First-principles data

According to rVV10, TiSn3SAsSe6 (space group Cm) (far pair) has an a of 14.14 Å, a b-axis length of 7.863 Å, a unit-cell parameter c of 12.76 Å and a minimum As–As separation of 4.709 Å. According to PBEsol+SOC, MnC2O6 (space group R-3) has a total magnetic moment per atom of 0.33 μB/atom. At the PBEsol level, a (010) slab of ordered Mg0.5Hg0.5S (space group Cm) (8.2 Å slab) shows a surface energy σ of 0.42 J/m2. At the r2SCAN+rVV10 level, a (100) slab of SrTcO3 (space group C2/m) (12.2 Å slab) shows an electron affinity of 2.98 eV. At the GFN1-xTB (tight binding) level, HfZrTi6N8 (space group Fmmm) shows an aggregate shear-wave velocity VS of 3.957 km s⁻¹ and a Debye temperature from elastic constants of 622.5 K. At the MS1 level, the (100) surface of Sc3Pd2 (space group P4/mbm) (10.9 Å film) (remark: doubtful: it includes the strain energy of another functional's geometry) shows a surface energy σ of 1.52 J/m2. At the GAM level, a Si dopant on a Ga site (site 2 of 3) in Ca2PtPd3Ga4 (space group C222) (1/12 substitution) shows a DOS near EF (about ±0.4 eV) of 0.472 states/eV per atom. According to r2SCAN, a neutral Fe vacancy (4-fold site) in Fe6SiGe2 (space group P31m) (27 atoms/cell) has a DOS near EF (about ±0.4 eV) of 0.519 states/eV per atom, a spin polarisation near the Fermi level of -54.53 %, a net spin magnetization integrated over the cell of 37.91 Bohr magnetons and a largest atomic spin magnetic moment of 2.691 Bohr magnetons. At the mTASK level, a Lu dopant on a Ta site in Zn3Ta2O8 (space group C2/c) (1/4 substitution) shows a net spin magnetization integrated over the cell of 2 Bohr magnetons and a largest atomic spin magnetic moment of 0.451 Bohr magnetons. At the r2SCAN level, a (001) slab of ZrTiSn (space group I4/mmm) (7.8 Å slab) shows a DOS near EF (about ±0.2 eV) of 0.764 states/eV per atom, a spin polarisation near the Fermi level of -18.64 % and a largest atomic spin magnetic moment of 1.126 Bohr magnetons. At the HSE06+D3(BJ) level, In3SbTe6 (space group P21/m) shows a theoretical maximum gap around the Fermi energy of 0.376 eV and a theoretical gap between the highest occupied and lowest unoccupied levels of 0.376 eV. According to r2SCAN, a W dopant on a Nb site in TiTaNb2Co8 (space group P-4m2) (1/4 substitution) has a DOS near EF (about ±0.4 eV) of 1.055 states/eV per atom, a spin polarisation near the Fermi level of -1.96 % and a largest atomic spin magnetic moment of 1.477 Bohr magnetons.